DFT results

HfZrO4 [Cmmm], W on Hf's site
functional: r2SCAN
Bader charge of the W atom in charge state +2: 3.21 e
Bader charge of the W atom in charge state +1: 2.85 e
Bader charge of the W atom in charge state 0: 2.49 e
Bader charge of the W atom in charge state -1: 2.10 e